Calculated properties

HfF4 (100) with one HfF4 unit added, added Hf atom (originally bonded to 6 F) carrying 2 PMe3, A = 1.52 nm² per surface cell
functional: r2SCAN+rVV10
remark: a state may be metastable
Bader charge of the Hf atom: 2.70 e
net Bader charge of all ligands: 0.45 e
displacement of the Hf atom toward the vacuum: 0.45 angstrom
bond length from the Hf atom to its nearest bonded surface atom: 2.07 angstrom
number of remaining Hf–surface bonds: 3

fluorinated m-HfO2(-111) with 18.3 F/nm², top Hf atom (originally bonded to already come out onto the surface, 6.3 Å from its site, and has 6 F) carrying 4 C2H5 (the surface has 4 F fewer), 1.31 nm² cell of a rebuilt version of the surface
functional: r2SCAN+rVV10
remark: includes a rearrangement of the surface; the surface has many rebuilt forms, and lower ones may exist; the surface is metastable, as it has a lower form
Bader charge of the Hf atom: 2.27 e
net Bader charge of all ligands: -2.15 e
displacement of the Hf atom toward the vacuum: 1.00 angstrom
bond length from the Hf atom to its nearest bonded surface atom: 2.49 angstrom
number of remaining Hf–surface bonds: 1

chlorine-terminated m-HfO2(-111) with a Cl surface density of 9.2 nm⁻², top Hf atom (originally bonded to 4 O and 3 Cl) carrying 2 acac (the surface has 2 Cl fewer), A = 1.31 nm² per surface cell
functional: r2SCAN+rVV10
remark: includes the strain of a crowded layer
Bader charge of the Hf atom: 2.71 e
net Bader charge of all ligands: -1.21 e
displacement of the Hf atom toward the vacuum: 2.74 angstrom
bond length from the Hf atom to its nearest bonded surface atom: 2.09 angstrom
number of remaining Hf–surface bonds: 3

non-crystalline HfF4, top Hf atom (originally bonded to 6 F) carrying 4 acac (the surface has 4 F fewer), A = 1.39 nm² per surface cell
functional: r2SCAN+rVV10
remark: a state may be metastable; crowded by its periodic images; includes a rearrangement of the surface; one site of one small amorphous model
Bader charge of the Hf atom: 2.80 e
net Bader charge of all ligands: -2.49 e
displacement of the Hf atom toward the vacuum: 2.57 angstrom
bond length from the Hf atom to its nearest bonded surface atom: 2.12 angstrom
number of remaining Hf–surface bonds: 1

ordered inverse spinel zinc orthostannate (space group P4122), Hf atom occupying a Zn lattice site, 4a site, CN = 6 (O), d_avg = 2.13 Å
functional: r2SCAN
Bader charge on Hf for defect charge state q = +2: 2.69 e

anatase titanium dioxide (space group I41/amd), Hf atom occupying a Ti lattice site
functional: r2SCAN
Bader charge on Hf for defect charge state q = 0: 2.71 e

trigonal yttrium oxyfluoride, Hf atom occupying an Y lattice site
functional: r2SCAN
remark: this charge state isn't settled; may be far off, from a poor partition
Bader charge on Hf for defect charge state q = +1: 2.74 e
Bader charge on Hf for defect charge state q = -1: 2.70 e

zinc blende GeSi (space group F-43m), Hf atom occupying a Si lattice site
functional: r2SCAN
Bader charge on Hf for defect charge state q = +1: 1.58 e
Bader charge on Hf for defect charge state q = 0: 1.52 e